Computed values

Calculations on oxygen on the chlorine site (next to 1 Mg and 2 Mn) in a sheet of Cl6 Mg2 Mn1 (1 in 18) with HISS yield a theoretical widest gap in the density of states around E_F of 3.747 eV, a theoretical energy of the lowest unoccupied state relative to the highest occupied state of 1.680 eV, a M_tot per cell of 14 Bohr magnetons and a maximum atom-resolved spin moment of 4.635 Bohr magnetons.
Calculations on neutral antisite selenium on the tellurium sublattice (site 2 of 3) in Fe2 Se1 Te3 (Pm, no. 6) (24-atom cell) with PBE0 yield a theoretical widest gap in the density of states around E_F of 1.894 eV and a theoretical energy of the lowest unoccupied state relative to the highest occupied state of 1.894 eV.